Computed values

crystal; system; theory; remark; result
gas-phase dissociative electron attachment e⁻ + Ti(MeCp)H3 → Ti(MeCp)H2⁻ + H; -; ωB97M-V//ωB97X-D3(BJ); "not checked against measurements; unsure, as CCSD(T) disagrees"; thermochemical threshold energy at 0 K 1.36 eV
polar orthorhombic (Pca21) Hf0.5Zr0.5O2 with Sr on 3.12% of the cation sites and compensating vacancies on 1.56% of the O sites; epitaxial constraint: polar phase (111), biaxial strain +2%, orientation of lowest energy for this phase, 1 SQS, Zr16Hf15SrO63; r2SCAN+rVV10; not checked against measurements; "shortest edge of the pseudocubic cell 5.089 Å; middle edge of the pseudocubic cell 5.119 Å; longest edge of the pseudocubic cell 5.305 Å"